At the HSE06 with spin–orbit coupling level, In0.1875Ga0.8125As0.125Sb0.875/In0.3125Al0.6875As0.5625Sb0.4375 on GaSb(001) shows an electron barrier from the first layer into the second of 0.314 eV, a hole barrier from the first layer into the second of 0.499 eV, a calculated first layer's gap of 0.373 eV and a calculated second layer's gap of 1.186 eV.

At the r2SCAN+rVV10 level, Fd-3m CoAl2O4(100) on I4/mmm Ba2SnO4(001) shows a work of separation of 1.71 J/m², a shortest distance across of 1.76 Å and an interface dipole of 2.83 eV.

At the r2SCAN+rVV10 with HSE06 band edges level, a Ga (010) contact to single-layer antimonene (remark: the sheet didn't stay whole; this method failed a lab check: a barrier's change between two contacts, against spectra) shows an electron barrier of 0.82 eV and a hole barrier of 0.65 eV.

At the r2SCAN+rVV10 level, Ir (001) in contact with Nb₂O₅ (100) (B-type pentoxide type) (remark: this method failed a lab check: a work of adhesion's change between two substrates) shows a work of separation of 1.80 J/m², a work of adhesion (at most twice the metal's surface energy) of 1.80 J/m² and a contact angle of 120 degrees.

At the r2SCAN with HSE06 band edges level, Rh2Ge on AlN(000-1) (remark: this method failed its lab check) shows an electron barrier of 3.30 eV and a hole barrier of 2.31 eV.

At the DFT-r2SCAN level, the Mg/InP (110) interface shows an interface energy of -0.48 J/m².

According to r2SCAN+rVV10 with HSE06 band edges, I4/mmm ZrH2(101) on I4/mmm Sr3Ti2O7(001) (remark: this method failed a lab check: a barrier's change between two metals on one substrate) has an electron barrier of -0.01 eV and a hole barrier of 3.47 eV.

According to DFT-r2SCAN, CrRu on amorphous Al2O3 (remark: a learned potential made the glass) has a work function of the parted electrode of 4.187 eV and a unrelaxed work of separation of 2.084 J/m².